Computed values

formula	space group	case	functional	remark	result
amorphous ternary oxide containing indium and gallium in a mole ratio of 2 to 1	-	O atom (bonded to 1 In and 2 Ga at 1.83 to 2.15 Å) (the lower in coupling of 2 such), no defects, quench #7	HSE06 on r2SCAN geometries	such values missed their lab check; a learned potential made the glass	electric quadrupole coupling constant C_Q of the O-17 nucleus -3.68 MHz
a shorted capacitor of polar (Pca21) HfO2 (111) between Ru(0001) electrodes	-	6 cation planes thick, hcp Ru strained to fit the film, abrupt single-domain model, polarization counted from cubic fluorite, polarized from bottom to top, with one O vacancy just under cation plane 2 from the bottom (by its place in the cubic fluorite), on a site that is threefold in the bulk, one per 45 Å², neutral cell, planes counted from the interface that the polarization points away from	r2SCAN+rVV10	not checked against measurements; the defect may be spread over several sites	layer-resolved out-of-plane cation–anion polar shift (cation layer 1) -0.17 Å; layer-resolved out-of-plane cation–anion polar shift (cation layer 2) 0.14 Å; layer-resolved out-of-plane cation–anion polar shift (cation layer 3) 0.16 Å; layer-resolved out-of-plane cation–anion polar shift (cation layer 4) 0.18 Å; layer-resolved out-of-plane cation–anion polar shift (cation layer 5) 0.18 Å; layer-resolved out-of-plane cation–anion polar shift (cation layer 6) 0.23 Å
rutile TiO2	P42/mnm	Fe on Ti's site, net spin 5 μB at charge -1 and 4 μB at charge -2	DFT-r2SCAN	depends on the cell's size; the host also self-traps holes; such barriers missed their lab check, and real ones can be far lower	ΔEb for hole capture, q = -2 (classical, from potential energy curves along the configuration coordinate) 0.65 eV
Si (001) (2×1 phase, H-capped elsewhere)	-	band of the rock of CH3 bonded to Si (2 modes per cell) at the reacting site after the step SiH3CH3(g) → SiH3* + CH3* (at the two atoms of one dimer (bare Si and bare Si)), in-plane cell area of 2.4 nm²	DFT-PBEsol	not checked against measurements; the product may have lower forms; rough, from few k-points	IR intensity per cell summed over both in-plane directions 200 km/mol
ZnGaInO₄	P2/m, #10	complex of Li incorporated on the Zn sublattice and Hf incorporated on the In sublattice, Ga/Zn row ordering, q = +1, S = 1/2, In site (6 × O, mean distance 2.19 Å), ~C1 symmetry	DFT-HSE06	-	summed spin population Σρ(Ga) -0.02 electrons; summed spin population Σρ(Hf) 0.00 electrons; summed spin population Σρ(In) 0.00 electrons; summed spin population Σρ(Li) 0.00 electrons; summed spin population Σρ(O) 1.02 electrons; summed spin population Σρ(Zn) 0.01 electrons
4H-SiC	-	complex of the C self-interstitial and Ti incorporated on the Si sublattice, 4H polytype, charge +1, spin 1/2, on the quasi-cubic site of Si, about Cs symmetry, nucleus: Si with 4 C at 1.78 to 1.86 Å, 2.79 Å from the atom with the most spin	r2SCAN on HSE06 geometries	this charge is never the stable one	atomic spin population (Voronoi partitioning) 0.047 electrons
aqueous ligand substitution [MoO₂(C₆H₄O₂)(OH)(H₂O)]⁻ + C₆H₆O₂ → [MoO₂(C₆H₄O₂)(C₆H₅O₂)(H₂O)]⁻ + H₂O	-	ligand, in any protonation state: catecholate	r2SCAN-D4/SMD//B3LYP-D4 with no outer waters	not checked against measurements, and ωB97M-V/SMD's mean absolute error on binding constants is 9.3 log units	log10(Keq) at T = 25 °C 0.7
Si-rich a-SiN:H with 13 at.% H (Si₅₂N₅₆H₁₆ model)	-	reaction Si-H + HBr → Si-Br + H2 of one molecule with one Si-H bond, typical Si–H bond of 1.48 Å, attacked Si: 1 H, 2 N, 1 Si, leaving H: 1 Si	r2SCAN on r2SCAN+rVV10 geometries	barely checked against measurements; the glass is a bond-switching model; other bonds change too; probably about 0.2 eV too low, to judge by coupled cluster on molecules; the highest of 3 saddles; the molecule is no longer intact at the start; a higher saddle may lie on the way	activation energy relative to the molecule's lowest-energy state next to the bond 1.91 eV